Calculated properties

Task: estimate the r2SCAN result for the Mo-Cr-Ni-Ru compound MoCrNiRu (Pmmm, #47).
Answer: DOS(E_F) 0.61 per eV per atom

Q: What does r2SCAN give for the Y-Pd-Sn compound Y₂PdSn₄ (Amm2, #38)?
A: The DOS(E_F) is 0.30 per eV per atom.

Task: estimate the r2SCAN result for the Y-Mg-Ru compound Y₂Mg₁₇Ru₄ (I4̄2m, #121).
Answer: DOS(E_F) 0.51 per eV per atom

Q: What does r2SCAN give for Ti₅CrSb₂ (titanium chromium antimonide) (I4/mcm, #140)?
A: The DOS(E_F) is 0.73 per eV per atom.

Q: What does r2SCAN give for Tl₂MgRh₃F₁₂ (thallium magnesium rhodium fluoride) (R3̄m, #166)?
A: The DOS(E_F) is 0.25 per eV per atom.

Task: estimate the r2SCAN result for the Nb-Ir-Pt compound Nb₅IrPt₄ (P4/mmm, #123).
Answer: DOS(E_F) 0.59 per eV per atom

Q: What does r2SCAN give for CaHfRu₆B₄ (calcium hafnium ruthenium boride) (Pmmm, #47)?
A: The DOS(E_F) is 0.58 per eV per atom.

Task: estimate the r2SCAN+rVV10 result for AuGaTe₃ (gold gallium telluride) (P1̄, #2).
Answer: DOS(E_F) 0.040 per eV per atom